Computed values

θ_O = 0.5 ML on Mo(110), threefold hollow sites, (2×1), band of the rock of CH3 bonded to Si (mixed with the antisymmetric Si-C stretch of CH3 bonded to Si; the 2nd highest in wavenumber of 3 such; 2 modes per cell) at the reacting site after the step SiMe3(NMe2) → SiMe3* + NMe2*, computational cell 1.1 nm² in area
functional: r2SCAN+rVV10
remark: not checked against measurements; the product may have lower forms
infrared intensity (per cell, field normal to the surface): 11 km/mol

a-In-Ga-O (cation ratio In:Ga = 3:1), O atom (bonded to 2 In and 1 Ga; 3.32 Å from the defect) at an O vacancy with one H 3.6 Å away (charge -1; as H on metal; the missing O was bonded to 3 In and 1 Ga; the metals nearest to the vacant site are Ga at 1.3 Å, In at 1.7 Å, In at 2.6 Å, In at 2.6 Å and In at 3.7 Å)
functional: r2SCAN meta-GGA
remark: such values missed their lab check; a learned potential made the glass; metals trap two of the electrons, and in HSE06 such forms are almost never as stable as charge +1
quadrupole coupling C_Q of ¹⁷O: 4.57 MHz
field-gradient asymmetry η: 0.62